First-principles data

[PBEsol on HSE06 geometries] monoclinic HfO2 (space group P21/c), C on O's site next to Ti on Hf's site, charge -1, spin 1/2, on the O site with 4 Hf at a mean 2.20 Å, about C1 symmetry, nucleus: Hf with 6 O at 2.03 to 2.26 Å and 1 C at 2.34 Å, 2.34 Å from the atom with the most spin (remark: hardly checked against measurements for such a metal; this charge is never the stable one; the isotropic part lacks core polarization): isotropic hyperfine coupling constant of ¹⁷⁷Hf = 83.7 MHz, ¹⁷⁷Hf anisotropic hyperfine parameter b (A∥ = a + 2b) = 13.0 MHz